[DFT (PBEsol)] La2CoNiCu2Si4 (#11), 2 + 2 superlattice: N(E) within ~0.4 eV of E_F = 0.528 states/eV per atom
[PET-OMAD-S (machine-learned potential)] YPtSi2 (Cmcm): formation energy = -1.05 eV/atom
[DFT (r2SCAN)] TaNbCo6 (P4/mmm), 2 + 2 superlattice: N(E) within ~0.4 eV of E_F = 0.863 states/eV per atom
[DFT (r2SCAN)] Mg2YGe2 (#139): lattice constant a = 4.217 angstrom, cell parameter along the c axis = 11.73 angstrom, volumetric mass density = 4.500 g/cm^3, average nearest-neighbor distance ⟨d_NN⟩ = 2.721 angstrom, average bond length from Ge to its 5 closest atoms = 2.659 angstrom
[DFT (PBEsol)] VIr2Si3 (#160): calculated bandgap = 0.00 eV
[WC] AgCuIn2 (#187): calculated bandgap = 0.00 eV
[EAM (force field)] Ti2Pt2CuPdAu2 (P-4m2), 1 + 1 superlattice: cell volume per atom = 15.7 Å³/atom
[DFT (r2SCAN)] Co6AlGa (#129), 2 + 2 superlattice (remark: doubtful): cell volume per atom = 11.5 Å³/atom
[DFT (r2SCAN)] Sc3AsS2 (#71): lattice constant a = 3.757 angstrom, unit cell dimension b = 5.317 angstrom, cell parameter along the c axis = 11.25 angstrom, volumetric mass density = 4.046 g/cm^3, average nearest-neighbor distance ⟨d_NN⟩ = 2.647 angstrom, average bond length from As to its 6 closest atoms = 2.665 angstrom
[DFT (r2SCAN)] CaAsH (R3m): hole effective mass m_h* harmonically averaged over directions = 0.277 m_0, G_Hill = 26.38 GPa, Hill Young's modulus E_H = 65.54 GPa, elastic stiffness coefficient c11 = 75.75 GPa, elastic stiffness coefficient c12 = 30.41 GPa, elastic stiffness coefficient c13 = 23.78 GPa
[DFT (PBEsol)] AgAl2S3Br (Cm): formation energy = -0.91 eV/atom
[DFT (r2SCAN)] TaNbRu2Co2Pt2 (Pmmm), 2 + 2 superlattice: cell volume per atom = 14.0 Å³/atom